| Crystal | Symmetry | Method | Electronic permittivity by r2SCAN |
|---|---|---|---|
| HgNa2SiTe4 | I-42m | r²SCAN | 8.48 |
| calcium ferrite-type In2O4Sr | - | r²SCAN | 4.17 |